Calculated properties

Task: estimate the r2SCAN result for GaAg2BS4 in I-4, #82.
Answer: r2SCAN Boltzmann-transport lattice thermal conductivity κ_l along the best-conducting direction at 300 K 0.99 W/m-K, isotopically pure average lattice thermal conductivity at 300 K (r2SCAN, BTE) 0.92 W/m-K, four-phonon contribution to the total scattering rate of heat-carrying phonons at 300 K (BTE, r2SCAN) 28.6 %, MFP below which phonons contribute 50% of κ_lat at 300 K (r²SCAN, BTE) 6.3 nm, lattice thermal conductivity along the a axis at 300 K from the Boltzmann transport equation with r2SCAN 0.99 W/m-K and phonon thermal conductivity along b at 300 K from r²SCAN Boltzmann transport calculations 0.99 W/m-K

Q: What does r2SCAN+U give for the (20-21) surface of Ba3Fe2WO9 in P63mc (remark: may be polar)?
A: The surface energy is 1.08 J m-2.